Calculated properties

1. Al2 Cu2 S1 Se1 Te2 [C2]: HSE06 CBM effective mass 0.22 m₀
2. MgCd$_{4}$Te$_{5}$ [R3m]: vdW-DF3-opt1 CBM effective mass 0.07 m₀
3. Cs$_{3}$RbAuI$_{2}$Cl [Pm]: r2SCAN CBM effective mass 0.67 m₀
4. Sn3As2Se3S3 [P1]: r2SCAN CBM effective mass 0.33 m₀